Computed values

MACE-MPA-0 (machine-learned potential) gives the Al3P2As(010) surface (space group Imm2) (5.9 Å film) a surface energy γ of 0.8 J/m^2. LDA predicts that a nitrogen-on-oxygen substitution in tetragonal tin monoxide (25% N) has an electronic density of states near the Fermi level (within about 0.4 eV) of 0.194 states/eV per atom. PBEsol gives the CeCuSb2(100) surface (space group P4/nmm) (4.3 Å film) a near-EF spin polarization of 85.95 % and a maximum spin magnetic moment on a single atom of 0.832 μB. GFN1-xTB (tight binding) gives SnGe (space group P63mc) a G_Hill of 23.32 GPa, a Hill Young's modulus EH of 62.51 GPa, an elastic stiffness coefficient c11 of 98.03 GPa, an elastic stiffness coefficient c12 of 51.20 GPa, an elastic stiffness coefficient c13 of 43.16 GPa and an elastic stiffness coefficient c33 of 115.2 GPa. PET-OMAD-S (machine-learned potential) gives Ti3Ta2NbC6 (space group P2/m) an average volume per atom of 10 Å³ per atom. PBE+D3(BJ) predicts that a freestanding sheet of 3R-molybdenum disulfide (space group R3m) (2 layers) has a cleaving energy of 0.5 J/m^2. r2SCAN predicts that the GeSiO4(001) surface (space group P21/c) (9.4 Å film) has a surface energy γ of 1.8 J/m^2. PBE predicts that the EuSrO2(110) surface (space group P4/mmm) (5.1 Å film) has a maximum spin magnetic moment on a single atom of 6.462 μB.